First-principles data

With BEEF-vdW, we obtain for AlCd$_{4}$ (space group Immm, no. 71) a computed band gap of 0.00 eV.